First-principles data

Task: estimate the r2SCAN+rVV10 result for the reaction [CHO2]* + MoCl5 → Cl* + [CHO2]MoCl4* at a full inhibitor layer of HCOOH (bound by HCOOH → CHO2* + ½ H2; 7.4 per nm²) on clean tungsten (110) surface (1.48 nm² cell) (remark: not checked against measurements).
Answer: transition-state energy relative to the separated reactants -0.46 eV, activation barrier relative to the adsorbed state 1.53 eV and E(adsorbed products) − E(separated reactants) -1.54 eV

Task: estimate the rev-vdW-DF2//r2SCAN+rVV10 result for the reaction Ru(tmm)(CO)3 → Ru(tmm)(CO)2* + CO (Ru(tmm)(CO)3 = tricarbonyl(trimethylenemethane)ruthenium) at a full inhibitor layer of acetylacetone (enol) (bound by Hacac + OH* → C5H7O2* + H2O; 2.8 per nm²), less one molecule per cell, on model native oxide of Cu: Cu2O(100), bridging OH coverage 5.6 per nm² (1.43 nm² cell) (remark: not checked against measurements; from a constrained structure, not a true saddle).
Answer: transition-state energy relative to the separated reactants 1.34 eV, activation barrier relative to the adsorbed state 1.85 eV and TS energy on the inhibited surface relative to that on the uninhibited surface, each at its best site 0.42 eV

Task: estimate the HSE06-D3(BJ)//r2SCAN+rVV10 result for the reaction O-[C3H9Si]* + MoO2Cl2 → O-MoOCl2(O[C3H9Si])* at a full inhibitor layer of (dimethylamino)trimethylsilane (bound by SiMe3(NMe2) + H* → SiC3H9* + C2H7N; 3.4 per nm²), less one molecule per cell, on amorphous TiO2 film surface with an areal OH density of 4.1/nm² (1.46 nm² cell) (remark: not checked against measurements; one patch of a glass that a learned potential made).
Answer: transition-state energy relative to the separated reactants 0.71 eV, activation barrier relative to the adsorbed state 1.67 eV and E(adsorbed products) − E(separated reactants) -0.96 eV

Task: estimate the r2SCAN on r2SCAN+rVV10 geometries result for the reaction Si-H + H2 → Si-H + H2 of one molecule with one Si-H bond in hydrogenated amorphous silicon nitride (SiN:H) with 20% H (modelled as Si44N62H26) (at one 1.49 Å bond picked for a low transition state, with the attacked Si bonded to 1 H and 3 N, and the leaving H to 1 Si) (remark: barely checked against measurements; the glass is a bond-switching model; other bonds change too; probably about 0.2 eV too low, to judge by coupled cluster on molecules).
Answer: transition-state energy relative to the gas-phase molecule and pristine glass 2.18 eV and E_act with respect to the molecule's most favorable state next to the bond 2.12 eV

Task: estimate the HSE06-D3(BJ)//r2SCAN+rVV10 result for the reaction [C2F3O2]* + Mo(CO)6 → [C2F3O2]Mo(CO)5* + CO at a full inhibitor layer of CF3COOH (bound by CF3COOH + OH* → C2O2F3* + H2O; 3.4 per nm²) on amorphous SiO2 with 4.1 OH per nm² (1.45 nm² cell) (remark: not checked against measurements; an unconfirmed saddle; one patch of a glass that a learned potential made; the slab has a lower form).
Answer: transition-state energy relative to the separated reactants 0.96 eV and activation barrier relative to the adsorbed state 1.47 eV

Task: estimate the optB88-vdW//r2SCAN+rVV10 result for the reaction [C4H12NSi]* + Ru(tmm)(CO)3 → [C4H12NSi]Ru(tmm)(CO)2* + CO (Ru(tmm)(CO)3 = tricarbonyl(trimethylenemethane)ruthenium) at a full inhibitor layer of bis(dimethylamino)dimethylsilane (bound by SiMe2(NMe2)2 + H* → SiC4H12N* + C2H7N; 2.0 per nm²), less one molecule per cell, on β-Si3N4(0001) with 6.0 OH/nm² and 6.0 NH/nm² (1.50 nm² cell) (remark: not checked against measurements; an unconfirmed saddle; the slab has a lower form).
Answer: transition-state energy relative to the separated reactants 1.48 eV and activation barrier relative to the adsorbed state 2.40 eV

Task: estimate the optB88-vdW//r2SCAN+rVV10 result for the reaction RuCp2 → C10H9Ru* + H* (by C-H scission; RuCp2 = bis(cyclopentadienyl)ruthenium) at a full inhibitor layer of butylphosphonic acid (bound by BuPO3H2 → PC4H10O3* + ½ H2; 5.7 per nm²), less one molecule per cell, on bare Ru(0001) (1.57 nm² cell) (remark: not checked against measurements; an unconfirmed saddle; the reference layer relaxed to a lower form; the top may be a constrained point on the way into the layer).
Answer: transition-state energy relative to the separated reactants 1.38 eV, activation barrier relative to the adsorbed state 2.03 eV and TS energy on the inhibited surface relative to that on the uninhibited surface, each at its best site 2.94 eV

Q: What does r2SCAN+rVV10 give for the reaction Zr-O + H2 → Zr-H + H-O of one molecule with one Zr-O bond in vitreous ZrO2 (lowest found in a search over such bonds) (remark: barely checked against measurements; a learned potential made the glass; probably about 0.2 eV too low, to judge by coupled cluster on molecules; the search is unsure in glasses with a metal; the attacked bond doesn't fully break; a higher saddle may lie on the way)?
A: The transition-state energy relative to the gas-phase molecule and pristine glass is 0.85 eV.

Q: What does r2SCAN+rVV10 give for the reaction Si-N + H2S → Si-SH + H-N of one molecule with one Si-N bond in amorphous SiCN:H with a hydrogen content of 39 at.% (simulation cell Si36N22C28H54) (at one 1.75 Å bond picked as typical, with the attacked Si bonded to 1 N and 3 C, and the leaving N to 3 Si at angles of 119° and 143° to the bond) (remark: barely checked against measurements; the glass is a bond-switching model; probably about 0.2 eV too low, to judge by coupled cluster on molecules)?
A: The transition-state energy relative to the gas-phase molecule and pristine glass is 1.99 eV and the E_act with respect to the molecule's most favorable state next to the bond is 2.21 eV.

Q: What does RPBE//r2SCAN+rVV10 give for the reaction N-H* + MoO2Cl2 → N-MoO2Cl* + HCl on NH-covered TiN(111) with one group on every site that the next nitrogen layer would occupy (0.93 nm² cell) (remark: r2SCAN+rVV10 missed its lab check on barriers)?
A: The transition-state energy relative to the separated reactants is 1.56 eV.

Task: estimate the r2SCAN+rVV10 result for the reaction HfCp(NMe2)3 → Hf(C5H5)(NMe2)2* + NMe2* (HfCp(NMe2)3 = (cyclopentadienyl)tris(dimethylamido)hafnium) at a full inhibitor layer of butylamine (bound by BuNH2 → C4H10N* + ½ H2; 6.1 per nm²), less one molecule per cell, on clean copper (111) surface (1.48 nm² cell) (remark: not checked against measurements; a surface atom is drawn up, over an unknown barrier; from a constrained structure, not a true saddle; its electronic state is in doubt).
Answer: transition-state energy relative to the separated reactants 4.24 eV, activation barrier relative to the adsorbed state 4.80 eV and TS energy on the inhibited surface relative to that on the uninhibited surface, each at its best site 5.01 eV

Task: estimate the rev-vdW-DF2//r2SCAN+rVV10 result for the reaction HfCp(OMe)3 → Hf(C5H5)(OMe)2* + OMe* (HfCp(OMe)3 = (cyclopentadienyl)trimethoxohafnium) on wurtzite CoO(0001) with 5.7 bridging OH per nm² (a model of cobalt's native oxide) (1.40 nm² cell) (remark: r2SCAN+rVV10 missed its lab check on barriers; other bonds change too; the saddle may be that of another motion; this method nearly closes the oxide's gap).
Answer: transition-state energy relative to the separated reactants -1.63 eV